DFT results

Q: What does r²SCAN give for As substituting for Si (9-fold site) in Nb5Si3 (space group Fmmm) (1 in 12)?
A: The lattice constant a is 9.338 Å, the unit cell dimension b is 9.322 Å, the unit cell dimension c is 11.88 Å, the average distance from the dopant site to its 9 nearest neighbors is 2.621 Å and the ΔV/V (per-atom volumes) is 0.298 %.

Q: What does rev-vdW-DF2 give for rhombohedral vanadium(III) chloride (space group R-3)?
A: The lattice constant a is 5.935 Å, the unit cell dimension c is 17.18 Å, the crystallographic density D_x is 2.990 g cm⁻³, the average nearest-neighbor distance is 2.368 Å and the mean layer spacing is 5.727 Å.
When VCl3 (R-3) is measured, a = 6.012 Å (BiI3 type) and the density is 2.82 g/cm³ (293 K, pyknometry).